Calculated properties

Task: estimate the transition-state theory on r²SCAN+rVV10 (no better than guessing on published processes) result for the initial uptake of MoO2Cl2 after the inhibitor (dimethylamino)trimethylsilane (100 Pa; a layer with a one-molecule gap in each cell wherever it stays) on pair of bare Mo(110) and, as its reference, amorphous InGaZnO4 with 6.9 OH/nm² (precursor at 10 Pa) (remark: this method missed its lab check on sticking probabilities; first steps on ideal surfaces, not a film's selectivity; one patch of a glass that a learned potential made; the slab has a lower form; this approach missed its lab check on selectivity; uptake on InGaZnO4 is rough; uptake on Mo(110) may be too high).
Answer: log10[uptake rate on Mo(110) / uptake rate on InGaZnO4] at 250 °C 0.2